Computed values

r2SCAN+rVV10 predicts that MoF6 adsorbed at a hydroxylated β-Ga2O3(010) surface with 5.8 singly coordinated and 5.8 bridging OH per nm² (intact molecule, surface coverage 0.73 nm^-2) (remark: at best metastable, as a reacted form is lower in r2SCAN+rVV10; a bond of the surface opens) has a surface deformation energy of 3.33 eV, a ΔE_def of the adsorbate of 3.45 eV, an adsorbate-slab interaction energy, excluding deformation energies of -8.32 eV and a nonlocal dispersion contribution to the adsorption energy of -0.57 eV.